Compound & Case & Functional & Remark & Initial-state contribution to the Zn 1s binding energy shift from the average over Zn atoms in the defect-free film [eV] & Defect-induced initial-state shift in the Zn 1s binding energy of the same atom [eV] \\
\hline
amorphous oxide of In and Zn in the atomic ratio 1:5 & Zn atom (bonded to 4 O; 3.98 Å from the defect) at an O vacancy with one H 3.5 Å away (charge -1; as H on metal; the missing O was bonded to 1 In and 3 Zn; the metals nearest to the vacant site are In at 1.6 Å, Zn at 1.9 Å, Zn at 2.6 Å, Zn at 2.6 Å and Zn at 3.0 Å) & DFT-r2SCAN & not checked against measurements; a learned potential made the glass; metals trap two of the electrons, and in HSE06 such forms are almost never as stable as charge +1; includes a lasting rearrangement of the glass; without the cell's charged background, about 0.2 eV higher per unit of positive charge; with the core hole its sign may differ & 0.74 & 0.17 \\
amorphous oxide of Ga and Zn in the atomic ratio 1:1 & Zn atom (bonded to 4 O; to 5 O without the defect; 2.42 Å from the defect) at interstitial H (charge -1; as H on metal; nearest metals Zn at 1.6 Å, Zn at 2.2 Å, Zn at 2.4 Å, Zn at 2.8 Å and Ga at 2.8 Å) & DFT-r2SCAN & not checked against measurements; a learned potential made the glass; usually not the lowest form at this charge; includes a lasting rearrangement of the glass; without the cell's charged background, about 0.2 eV higher per unit of positive charge; with the core hole its sign may differ & -0.02 & 0.10 \\
amorphous oxide of In and Zn in the atomic ratio 1:2 & Zn atom (bonded to 5 O; to 4 O without the defect; 3.01 Å from the defect) at an O vacancy (charge +2; the missing O was bonded to 2 In and 2 Zn; nearest metals Zn at 1.9 Å, In at 1.9 Å, Zn at 2.0 Å, In at 2.5 Å and Zn at 3.0 Å) & DFT-r2SCAN & not checked against measurements; a learned potential made the glass; without the cell's charged background, about 0.2 eV higher per unit of positive charge; with the core hole its sign may differ & -0.15 & -0.31 \\